Computed values

Q: What does r2SCAN meta-GGA give for an O atom (bonded to 2 In, 1 Ga and 1 Zn; 2.84 Å from the defect) at an O vacancy (charge 0; the missing O was bonded to 2 Ga and 1 Zn; nearest metals Ga at 2.1 Å, Ga at 2.4 Å, Zn at 2.6 Å, In at 3.6 Å and In at 3.6 Å) in low-density non-crystalline InGaZnO4 (mass density 4.75 g/cm³) (remark: not checked against measurements; a learned potential made the glass; with the core hole its sign may differ)?
A: The O 1s binding energy shift in the initial-state approximation, relative to the O mean in the pristine film is 0.27 eV and the initial-state O 1s core-level shift (CLS) from the same atom's binding energy in the pristine structure is 0.09 eV.